1. LuRu3C (Pm-3m), +2.4% biaxial strain in the (110) plane, other dimensions held: DFT (r2SCAN) theoretical band gap 0.0 eV